First-principles data

Calculations on potassium iron bromide (KFeBr₃) [Pnma] with r²SCAN+rVV10 yield a maximum magnetic moment on an individual atom of 3.52 Bohr magnetons, a saturation magnetisation μ_0M_s of 0.00 T and a lowest energy among non-FM spin configurations, referenced to FM of -3 meV per magnetic atom. In the lab, it shows an ordered moment of 3.7 μB (for Fe, neutron diffraction).